r2SCAN meta-GGA gives Mg3ZnCd2O6 in Pm a formation enthalpy of -2.1 eV/atom.
optB88-vdW gives Mo1 Ru1(11$\bar{2}$0) in P$\bar{6}$m2, hexagonal (thickness t = 12.3 Å) an E$_{vac}$ − E$_F$ of 4.5 eV.
LDA+U predicts that O8 Sn1 Ti3 in P3m1, trigonal (remark: doubtful: it includes the strain energy of another functional's geometry) has a TiO$_2$–SnO$_2$ mixing energy (P63/mmc endmembers as reference) of -13.24 meV per atom.
r2SCAN meta-GGA gives 4H-silicon carbide(10$\bar{1}$0) (5.4-Å-thick slab passivated with hydrogen) a film thickness t between the outermost non-hydrogen atom centers of 4.405 Å and a smallest separation between two non-hydrogen atoms of 1.871 Å.